Calculated properties

[BEEF-vdW] SrNi4O8 (space group R-3m): density of states within about 0.4 eV of the Fermi level = 0.616 states/eV per atom, spin polarisation near the Fermi level = 49.99 %, largest spin moment on one atom = 1.023 μB
[HSE06] Fe5Ni(010) slab (space group C2/m), slab thickness = 7.3 Å (remark: not the ground state): magnetic moment = 2.64 μB per atom
[PBEsol] Ta2Ti3C5 (space group R-3m), N substituting for C (N_C) (next to 6 Ti), 1 out of 20: density of states within about 0.4 eV of the Fermi level = 0.277 states/eV per atom
[LDA] NiAs-type SnCu, Pd substituting for Sn (Pd_Sn), 1 out of 16 (remark: doubtful: it includes the strain energy of another functional's geometry): substitution energy = 0.66 eV
[CHGNet 0.3.0 (machine-learned potential)] tetragonal cesium superoxide(001) slab, slab thickness = 10.7 Å: surface energy = 0.11 J/m²
[r2SCAN] β-Ti3Au (space group Pm-3n), Co substituting for Au (Co_Au), dopant: Co, 12.5%: lattice constant a = 5.063 Å, mean distance from the doped site to its 12 nearest neighbours = 2.763 Å, change in volume per atom = -1.290 %
[PET-MAD-S 1.6 (machine-learned potential)] HfTi4NbN6 (space group Pm), neutral N vacancy (next to 1 Nb and 5 Ti), 24-atom cell, from the pure elements: formation energy = 2.48 eV
[BEEF-vdW] Ca2PdNi3As4 (space group P-4m2), neutral Pd-on-Ca antisite defect (Pd_Ca), simulation box of 30 atoms: density of states within about 0.4 eV of the Fermi level = 0.575 states/eV per atom
[PET-OMat-S (machine-learned potential)] PtNi3Si4 (space group P21/m), (010) surface, 6.8 Å film: surface energy = 1.46 J/m²
[PBEsol] La2Ni4GaSi3 (space group P-4m2), neutral Ga-on-Si antisite defect (Ga_Si) (4-fold site), 30-atom supercell, referenced to the pure elements: formation energy = 0.48 eV
[HSE06+D3] ScPS4 (scandium thiophosphate) (space group P-1), 2D sheet, 1-layer slab: ionization energy = 7.20 eV
[HSE06] CdCoO2 (space group P4/mmm) (remark: doubtful): calculated band gap = 1.21 eV